Simulation summary

We ran LDA on the neutral C vacancy (V_C) in Nb3C2I in P-3m1 (24-atom cell, from the pure elements) (remark: doubtful: it includes the strain energy of another functional's geometry) and found that its energy of formation is 1.60 eV.
When a neutral Te vacancy (site 3 of 6) in HgZnTe2 in P3m1 (36-atom cell, from the pure elements) is calculated with PBE+D3(BJ) (remark: doubtful: it includes the strain energy of another functional's geometry), the energy of formation is 1.86 eV.
We ran MACE-MPA-0 (machine-learned potential) on the neutral Ga vacancy (V_Ga) in lithium gallium ditelluride in P-4m2 (32-atom cell, from the pure elements) and found that its energy of formation is 2.79 eV.
We ran PET-OMat-S (machine-learned potential) on a neutral S vacancy (6-fold site) in CuCrS2 in R3m (28-atom cell, from the pure elements) and found that its energy of formation is 2.48 eV.
When a neutral N interstitial in C54 TiSi2 in Fddd (under -3% of biaxial strain in the (010) plane, 36-atom cell, Si-rich) is calculated with LDA (remark: doubtful: it includes the strain energy of another functional's geometry), the energy of formation is 0.36 eV.
When the neutral O vacancy (V_O) (site 4 of 4) in SnHf2SiO8 in Cmm2 (24-atom cell, from the pure elements) is calculated with r2SCAN, the energy of formation is 4.54 eV.
When the neutral Si vacancy (V_Si) (site 1 of 2) in Si3Ge5 in P-42m (under -1% of biaxial strain in the (001) plane, 32-atom cell, Si-rich) is calculated with MACE-MPA-0 (machine-learned potential), the energy of formation is 1.93 eV.
We ran LDA on the neutral B vacancy (V_B) in zircon-type BNbO4 (36-atom cell, from the pure elements) and found that its energy of formation is 11.69 eV.
We ran MACE-MPA-0 (machine-learned potential) on a neutral N-on-C antisite (N_C) in Nb3CN2 in P-6m2 (24-atom cell, from the pure elements) and found that its energy of formation is -2.07 eV.
When the neutral K vacancy (V_K) in B2 potassium bromide (32-atom cell, K-rich) is calculated with MACE-MPA-0+D3(BJ) (machine-learned potential), the energy of formation is 3.34 eV.
We ran PBE+D3 on the neutral S vacancy (V_S) (site 3 of 3) in Zn5S3Se2 in Cm (30-atom cell, from the pure elements) (remark: doubtful: it includes the strain energy of another functional's geometry) and found that its energy of formation is 3.75 eV.
When a neutral In-on-Y antisite in AuCu3-type YIn3 in Pm-3m (32-atom cell, In-rich) is calculated with r2SCAN (remark: doubtful: it includes the strain energy of another functional's geometry), the energy of formation is 0.99 eV.